Calculated properties

Crystal & Symmetry & Method & Result \\
\hline
monoclinic KYSiS4 & #4 & DFT-r2SCAN & density 2.72 g cm⁻³; ΔE vs. competing phases -38 meV atom⁻¹; E_coh 4.71 eV atom⁻¹ \\
tetragonal BaNbO2N & #123 & r²SCAN+rVV10 & density 6.65 g cm⁻³; ΔE vs. competing phases 81 meV atom⁻¹; E_coh 6.43 eV atom⁻¹ \\
hexagonal Ca2Pd4As3 & #189 & DFT-r2SCAN & density 7.25 g cm⁻³; ΔE vs. competing phases 14 meV atom⁻¹; E_coh 4.10 eV atom⁻¹; total density of states (TDOS) at EF 0.61 per eV per atom \\
monoclinic Nd2Rh4In3 & #12 & DFT-r2SCAN & density 9.49 g cm⁻³; ΔE vs. competing phases 84 meV atom⁻¹; total density of states (TDOS) at EF 0.42 per eV per atom \\
monoclinic Mg2Ge3O8 & #12 & DFT-r2SCAN & density 4.88 g cm⁻³; ΔE vs. competing phases 37 meV atom⁻¹; E_coh 5.10 eV atom⁻¹ \\
monoclinic Dy2MgTiO6 & #14 & DFT-r2SCAN & density 7.30 g cm⁻³; ΔE vs. competing phases -6 meV atom⁻¹ \\
Al4C2SeS & Pc & DFT-r2SCAN & density 3.18 g cm⁻³; ΔE vs. competing phases -10 meV atom⁻¹; E_coh 5.04 eV atom⁻¹ \\
rhombohedral Cs4MgBr6 & #167 & r²SCAN+rVV10 & density 3.97 g cm⁻³; ΔE vs. competing phases 23 meV atom⁻¹; E_coh 3.22 eV atom⁻¹ \\